Simulation summary

r2SCAN run on Sr3Pt7Si2 (No. 166) finished: states at the Fermi level = 0.33 per eV per atom
r2SCAN run on Zr6Sb2N (C2/m) finished: states at the Fermi level = 0.53 per eV per atom
r2SCAN run on Ce2GaNbN5 (No. 36) finished: states at the Fermi level = 0.34 per eV per atom
r2SCAN run on CaAgZnSn2 (No. 119) finished: states at the Fermi level = 0.20 per eV per atom
r2SCAN run on CsZn3F9 (P6/mmm) finished: states at the Fermi level = 0.36 per eV per atom
r2SCAN run on Pd12InBi3 (No. 123) finished: states at the Fermi level = 0.48 per eV per atom
r2SCAN run on TaNiAs2 (P-3m1) finished: states at the Fermi level = 0.49 per eV per atom
r2SCAN run on MgGaAl (F-43m) finished: states at the Fermi level = 0.18 per eV per atom
r²SCAN+U run on EuMnO3 (europium manganite) (No. 62) finished: states at the Fermi level = 0.91 per eV per atom
r2SCAN run on ScNi6Cu6 (No. 71) finished: states at the Fermi level = 0.60 per eV per atom
r2SCAN run on La12Ga6C (No. 148) finished: states at the Fermi level = 0.61 per eV per atom
r2SCAN run on Mn3Pd12Sn (No. 123) finished: states at the Fermi level = 0.76 per eV per atom
r2SCAN run on Au3GeSb2 (No. 139) finished: states at the Fermi level = 0.44 per eV per atom
r2SCAN run on La2Ir3In5 (No. 36) finished: states at the Fermi level = 0.52 per eV per atom
r2SCAN run on RuZn4 (No. 87) finished: states at the Fermi level = 0.27 per eV per atom
r2SCAN run on Sc2V2Ge2C (No. 139) finished: states at the Fermi level = 0.49 per eV per atom
r2SCAN run on BaSrMgGa (No. 216) finished: states at the Fermi level = 0.96 per eV per atom
r2SCAN run on Ce2PaO6 (No. 164) finished: states at the Fermi level = 0.61 per eV per atom
r2SCAN run on Ba2Au6InAl (C2/m) finished: states at the Fermi level = 0.36 per eV per atom
r2SCAN run on SrRh2Sn4 (No. 62) finished: states at the Fermi level = 0.31 per eV per atom
r²SCAN+rVV10 run on Ba14Cu2In4N7 (No. 10) finished: states at the Fermi level = 0.15 per eV per atom
r2SCAN run on Y8SiSe4S3 (No. 166) finished: states at the Fermi level = 0.39 per eV per atom
r2SCAN run on Sr2MgAu2 (No. 71) finished: states at the Fermi level = 0.45 per eV per atom
r2SCAN run on CaAu2Sb (No. 47) finished: states at the Fermi level = 0.21 per eV per atom